1. PbMg2Se2Te (space group Immm), +0.75% uniaxial strain along [001]: PBEsol mean atomic volume 25.4 Å³/atom
2. Li2GeO3 (space group Imm2): HSE06 electron band mass 0.47 m_0